DFT results

According to vdW-DF-cx, tetragonal In5AlNi2Ir4 [I4/mmm] has a calculated VBM–CBM gap of 0.0 eV.
At the DFT-PBEsol level, HfRh3 [R-3m] shows a calculated VBM–CBM gap of 0.0 eV. Experiment gives HfRh3 (Cu3Au type, Pm-3m) a band gap of 0 eV (a metal, no gap).